Computed values

Within PBEsol on HSE06 geometries, La on Hf's site next to La on Hf's site in monoclinic HfO2 [P21/c] (charge -1, spin 1/2, about C1 symmetry, nucleus: Hf with 7 O at 2.06 to 2.20 Å, 2.16 Å from the atom with the most spin) (remark: this charge is never the stable one) is found to have a net spin on the atom (in its Voronoi cell) of -0.012 electrons.